Simulation summary

compound; symmetry; case; expt.; theory; calculated band gap [eV]
Fe3PtSi4; R3; -; -; DFT (PBEsol); 0.0
TeO2; C2/c; +1.5% shear strain between [100] and [010]; unstrained TeO2 (amorphous): optical gap = 3.79 eV (bulk glass); mBEEF; 3.0
IrCoRhAl4; Amm2; +2% biaxial (001) strain at constant perpendicular cell length; -; HSE06 hybrid DFT; 0.0
1T-platinum disulphide; P-3m1; -; band gap = 0.95 eV (layer-type structure); HSE06+D3(BJ); 1.1